We ran DFT (PBEsol) on a neutral Rh monovacancy in SnRhZr6 (Pm-3) (32-atom supercell) and found that its electronic density of states near the Fermi level (within about 0.4 eV) is 1.083 states/eV per atom.
When P substituting for Te in Sc3Sb2Te (P63/mmc) (1 in 6) is calculated with DFT (PBEsol), the electronic density of states near the Fermi level (within about 0.4 eV) is 0.391 states/eV per atom.
We ran DFT (r2SCAN) on Al incorporated on the Cd sublattice (3-fold site) in Cd4NaAs3 (R-3m) (substituted fraction x = 1/16) and found that its electronic density of states near the Fermi level (within about 0.4 eV) is 0.134 states/eV per atom.
We ran OFR2 on Sn2AgBa2 (C2/m) and found that its electronic density of states near the Fermi level (within about 0.4 eV) is 0.564 states/eV per atom.
When a (110) slab of NiTa8 (I4/mmm) (film thickness 6.7 Å) is calculated with r²SCAN+rVV10, the E_vac − EF is 5.0 eV.
We ran DFT (PBEsol) on Pt incorporated on the Cu sublattice in Ga3Cu2Ca (P6/mmm) (substituted fraction x = 1/12) and found that its electronic density of states near the Fermi level (within about 0.4 eV) is 0.275 states/eV per atom.
When WTa (P-1) is calculated with DFT (r2SCAN), the lattice constant a is 5.353 Å, the b is 5.598 Å and the lattice parameter c is 9.534 Å.
We ran DFT (PBEsol) on Sb6TeSe3 (Pm) and found that its formation energy from the elements is -0.1 eV/atom.
We ran EAM (force field) on PdCoZr4 (P4/mcc) (remark: without LO-TO splitting) and found that its maximum zone-center phonon frequency (no LO-TO splitting) is 253 cm^-1.
When a (111) slab of Ni2As (Fm-3m) (film thickness 12.5 Å) is calculated with BLYP, the electronic density of states near the Fermi level (within about 0.2 eV) is 0.894 states/eV per atom.
We ran DFT-LDA on the (11-20) surface of MgPbSnSe3 (P3m1) (8.3 Å film) (remark: doubtful: it includes the strain energy of another functional's geometry) and found that its surface energy is 0.6 J/m^2.
When a (001) slab of Zn6Ir3Mg2 (C2/m) (film thickness 9.5 Å) is calculated with DFT (r2SCAN), the E_vac − EF is 4.0 eV.
When a (001) slab of YGeBi (Cmcm) (film thickness 6.2 Å) is calculated with vdW-DF-cx (remark: doubtful), the electronic density of states near the Fermi level (within about 0.2 eV) is 0.591 states/eV per atom.
We ran DFT (r2SCAN) on AuNb2Ta3 (P4/mmm) and found that its electronic density of states near the Fermi level (within about 0.4 eV) is 0.929 states/eV per atom.
When a (010) slab of CuBSSe (Cc) (film thickness 14.4 Å) is calculated with DFT-LDA (remark: doubtful: it includes the strain energy of another functional's geometry), the surface energy is 0.6 J/m^2.
When Ba4CuAgO8 (Cmmm) is calculated with OFR2, the theoretical energy gap is 0.0 eV.
When a neutral P monovacancy (site 5 of 5) in In6P5As (Pm) (supercell size: 24 atoms, reference: pure elements) is calculated with SCAN+rVV10 (remark: doubtful: it includes the strain energy of another functional's geometry), the defect formation enthalpy ΔHf is 2.7 eV.
When Co4Ni5 (I4/mmm) is calculated with DFT (PBEsol), the bulk modulus is 237 GPa.
We ran DFT (PBEsol) on AgCo (P-3m1) and found that its formation energy from the elements is 0.3 eV/atom.
We ran DFT (r2SCAN) on Cu substituting for Ni in MgTiNi2Sb2 (I-42d) (1 in 8) and found that its lattice constant a is 5.972 Å, its lattice parameter c is 11.96 Å, its average distance from the dopant site to its 8 nearest neighbors is 2.627 Å and its volumetric strain based on volume per atom is 0.889 %.
When Sn4Co (Ccce) is calculated with DFT (r2SCAN), the volume per atom is 23 Å³/atom.
When a neutral Pd-on-Sn antisite in FePd9Sn2 (P4/mmm) (24-atom cell, from the pure elements) is calculated with DFT (r2SCAN), the defect formation enthalpy ΔHf is 1.8 eV.
When a neutral Mg monovacancy (next to 7 Ag and 1 Au) in Ag2AuMg3 (P-3m1) (supercell size: 36 atoms, reference: pure elements) is calculated with r²SCAN+SOC (remark: doubtful: it includes the strain energy of another functional's geometry), the defect formation enthalpy ΔHf is 1.4 eV.
We ran HISS on a (11-20) slab of SrHOI (P6_3mc) (film thickness 10.5 Å) and found that its ionization potential is 6.7 eV.
We ran hybrid DFT (HSE06) on Bi incorporated on the Si sublattice in Ag2MgSiS4 (I-42m) (substituted fraction x = 1/4) (remark: doubtful: it includes the strain energy of another functional's geometry) and found that its substitution energy is 3.0 eV.
We ran DFT (PBEsol) on Cu2HgGeS2Se2 (Fmm2) and found that its formation energy from the elements is -0.3 eV/atom.
We ran PET-OMAD-S (machine-learned potential) on WInO4 (Pmmm) and found that its volume per atom is 12 Å³/atom.
When Y substituting for Nb in B-Nb2O5 (C2/c) (25% Y) is calculated with DFT (r2SCAN), the total magnetization of the cell is 2 Bohr magnetons and the largest on-site spin moment is 0.814 Bohr magnetons.
When a (100) slab of orthorhombic YLaO3 (film thickness 9.1 Å) is calculated with vdW-DF-cx, the conduction band minimum below the vacuum level is 1.8 eV.
We ran r²SCAN+D3(BJ) on a (110) slab of SnGeO4 (I4_1md) (film thickness 9.2 Å) and found that its conduction band minimum below the vacuum level is 6.0 eV.
We ran TASK on a thin film exposing the (001) face of ScSe2 (~10 Å thick) and found that its conduction band minimum below the vacuum level is 3.7 eV.
We ran DFT (r2SCAN) on Li incorporated on the Cu sublattice (next to 4 Co and 8 Cu) in Cu3AgCo3 (I4mm) (substituted fraction x = 1/15) and found that its electronic density of states near the Fermi level (within about 0.4 eV) is 0.520 states/eV per atom, its DOS spin polarization near EF is -50.03 %, its total magnetization of the cell is 27.61 Bohr magnetons and its largest on-site spin moment is 1.949 Bohr magnetons.